Computed values

[PBEsol] Ag2S (P212121), (001) surface, 10.6 Å film: ionization potential = 5.4 eV
[r2SCAN] Cd5ZnS4Se2 (Cm), neutral Cd vacancy (site 2 of 5), 24-atom cell (remark: doubtful: the moment doesn't fit the electron count, so bands are partly filled on this k-mesh): net spin magnetization integrated over the cell = 1.78 μB, largest atomic spin magnetic moment = 0.349 μB